First-principles data

Within DFT (PBE), the (010) facet of MoPt2-type Pt2V (7.6 Å film) is found to have an average nearest-neighbor distance of 2.651 Å, a film thickness (nucleus to nucleus) of 5.747 Å and a min. internuclear distance of 2.605 Å.
Within PET-OMat-S (machine-learned potential), the Si_Al defect in rhombohedral AlGaO3 (R-3, no. 148) (1 in 8) is found to have a substitutional energy of 2.3 eV.
The (010) facet of monoclinic Cu5Ni (C2/m, no. 12) (3.6 Å film) was studied in DFT (PBEsol), where its E_vac − E_F equals 4.9 eV.
Within DFT (PBEsol), a (10-10) thin film of ZrN (about 8 Å thick) is found to have an E_vac − E_F of 3.4 eV.
Within PW91, Al3Ni2 (R-3m) is found to have a density of states N(E) averaged over approximately E_F ± 0.4 eV of 0.688 states/eV per atom.
An ultrathin sheet of trigonal ordered GaSe0.5S0.5 (P-3m1, no. 164) (1 layer) was studied in HSE06@PBE, where its computed minimum direct band gap equals 3.241 eV.
Within SevenNet-0 (machine-learned potential), ilmenite-type ZnGeO3 (R-3, no. 148) is found to have an atomic volume of 10 Å^3/atom.
Within DFT (PBE), monoclinic Ti2LaKO6 (Cm, no. 8) is found to have a cell parameter a of 5.606 Å, a b of 5.586 Å and a c-axis length of 7.860 Å.
The (100) surface of FeGa3 (P42/mnm) (12.4 Å film) was studied in DFT (PBEsol) (remark: doubtful), where its surface energy σ equals 2.1 J/m².
Within PET-MAD-S 1.6+D3(BJ) (machine-learned potential), the (11-20) facet of wurtzite BeSe (7.3 Å film) is found to have a surface energy σ of 0.7 J/m².
In the lab, CaO (Fm-3m) shows a mean surface energy of 1.31 J/m² (296 K, total surface energy, heat of solution). Within MACE-MPA-0 (machine-learned potential), the (001) facet of rock-salt CaO (19.4 Å film) is found to have a surface energy σ of 0.7 J/m².
Within RPBE, the neutral V_S defect (next to 1 Cd and 3 Hg) in trigonal CdZn2Hg3S3Se3 (P31m, no. 157) (36-atom cell, from the pure elements) (remark: doubtful: it includes the strain energy of another functional's geometry) is found to have a defect formation energy of 1.8 eV.
Within DFT (PBEsol), the Se_N defect in monoclinic BaN2 (C2/c, no. 15) (1 in 16) is found to have a density of states N(E) averaged over approximately E_F ± 0.4 eV of 0.504 states/eV per atom.
tetragonal Ni2YGe2 (I4/mmm, no. 139) was studied in DFT-LDA (remark: doubtful: it includes the strain energy of another functional's geometry), where its formation enthalpy equals -0.7 eV atom⁻¹.
Within DFT (PBEsol), Hf3TiC4 (R-3m) is found to have a density of states N(E) averaged over approximately E_F ± 0.4 eV of 0.162 states/eV per atom.
Within DFT (PBEsol), the (010) facet of monoclinic GaIn2As3 (Cc, no. 9) (6.3 Å film) is found to have a VBM depth below vacuum of 5.0 eV.
An ultrathin sheet of Ta2PdTeS2Se3 was studied in DFT (PBE) (remark: doubtful), where its E_vac − E_F equals 4.9 eV.
A neutral Se vacancy in SrTiO2Se (P4mm) (30-atom cell, from the pure elements) was studied in SevenNet-0 (machine-learned potential), where its defect formation energy equals 2.3 eV.
The (001) facet of rutile GeO2 (5.8 Å film) was studied in r2SCAN meta-GGA, where its VBM depth below vacuum equals 8.5 eV.
The (10-10) facet of C14 VBe2 (3.8 Å film) was studied in PET-MAD-S 1.6 (machine-learned potential), where its surface energy σ equals 2.9 J/m².
An ultrathin sheet of monoclinic InSe (C2/m, no. 12) (1 layer) was studied in PBE+D3(BJ), where its cleavage energy equals 0.5 J/m².
Experiment gives bulk SnO2 (rutile, P42/mnm) a band gap of 3.62 eV (298 K). Within RPBE+D3, the (100) facet of rutile SnO2 (P42/mnm, no. 136) (7.2 Å film) is found to have a computed bandgap energy of 1.5 eV.
Within DFT (PBEsol), the (10-10) facet of NiAs-type CrTe (P63/mmc, no. 194) (7.1 Å film) is found to have an E_vac − E_F of 4.5 eV.
The neutral V_Te defect (next to 1 Mo and 2 W) in monoclinic ordered W0.25Mo0.75Se0.75S0.75Te0.5 (Pm, no. 6) (24-atom cell) was studied in HSE06@PBE, where its computed largest energy gap near the Fermi level equals 0.921 eV and its computed energy separation between the highest filled and lowest empty states equals 0.921 eV.